DFT results

Calculations on Cu diffusion by exchange with a vacancy in ZrB2 (space group P6/mmm) (on the Zr sublattice, in a pair with one Zr vacancy) with PBEsol on r²SCAN geometries (remark: the same calculation in r2SCAN missed its lab check; may not be converged with the cell's size; an upper bound) yield a Q at fixed vacancy concentration of 4.40 eV.

Calculations on an O vacancy in amorphous In-Zn oxide (In:Zn = 1:5) (150-atom sample no. 1) with DD-PBE0 + transition-state theory with r²SCAN prefactors (remark: a learned potential made the glass; not checked against measurements; corrected for the glass's own relaxation) yield a log10 of the defect diffusion coefficient in cm²/s at 100 °C, with the Fermi level at the CBM and trapping at charge 0 of -20.2, a log10 of the defect diffusion coefficient in cm²/s at 200 °C, with the Fermi level at the CBM and trapping at charge 0 of -16.1, a log10 of the defect diffusion coefficient in cm²/s at 300 °C, with the Fermi level at the CBM and trapping at charge 0 of -13.3 and a log10 of the defect diffusion coefficient in cm²/s at 400 °C, with the Fermi level at the CBM and trapping at charge 0 of -11.3.

Calculations on a Mo_Ti center in TiZrPb2O6 (space group R3m) (μi = μi(pure element) for every species) with r²SCAN with HSE06 band edges (remark: not checked against measurements) yield a ΔHf (EF = E_VBM + Eg/2) of 3.27 eV and a defect charge state q (EF at midgap) of 2 e.

With r²SCAN on r²SCAN+rVV10 geometries, we obtain for a free-standing (101) film of 6 cation layers cut from rutile (P42/mnm) TiO2 (2×1 cell, with 2 × (O added as a peroxide) on each face per 50 Å² cell) (remark: not checked against measurements) a specific surface energy (mean of both faces, relative to the crystal and free O2 at 0 K) of 1.44 J/m², an energy of the peroxide-bearing film minus that of the bare film and the O2 consumed, per added O of 0.311 eV and a vacuum-level difference ΔE_vac between the two sides (absolute value) of 0.00 eV.

With rev-vdW-DF2, we obtain for dissociation of adsorbed SiHF2 into SiHF* and F* on Si-terminated NbSi2(10-12) (remark: this method missed its lab check) an intrinsic activation energy of the surface step, from the adsorbed reactant of 0.35 eV.

Calculations on an adsorbed nickel cluster of 4 atoms on the clean Ta-terminated θ-TaN(0001) surface (energetically best mounded or standing shape) with DFT (PBEsol) yield a shortest Ni-Ni internuclear distance in the cluster of 2.31 angstrom, a shortest distance to a surface Ta atom of 2.45 angstrom, a Q_Bader of the cluster of -1.54 e, a Hirshfeld net spin population N↑ − N↓ of the cluster of 0.7 Bohr magnetons and an adhesion energy of the cluster to the support, without cluster relaxation energy (positive = attractive) of 11.94 eV.

Calculations on the reaction O-H* + Ru(EtCp)2 → O-Ru(EtCp)* + EtCpH (Ru(EtCp)2 = bis(ethylcyclopentadienyl)ruthenium) at a full inhibitor layer of (dimethylamino)dimethyl(3,3,3-trifluoropropyl)silane (bound by SiMe2(C2H4CF3)(NMe2) + H* → SiC5H10F3* + C2H7N; 0.7 per nm²) on methylated a-SiO2 representing SiOCH, with surface densities of 2.8 nm⁻² for Si-CH3 and 1.4 nm⁻² for OH (simulation cell cross-section 1.45 nm²) with ωB97M-V//r²SCAN+rVV10 (remark: not checked against measurements; includes a rearrangement of the surface; one patch of a glass that a learned potential made; the slab may have a lower form) yield a reaction energy to the adsorbed products, relative to the separated reactants of 1.13 eV and a net reaction energy with reactants and products at infinite separation of 2.49 eV.

Calculations on the reaction N-H* + SiH(NMe2)3 → N-SiH(NMe2)2* + HNMe2 (first ligand exchange) on dimerized silicon (100)-(2×1) whose dimers each carry one hydrogen atom and one NH2 group, the latter always on the same side of the row (slab area 1.18 nm² per cell) with r²SCAN+rVV10 yield a final length of the Si-N bond formed in the reaction of 1.72 angstrom.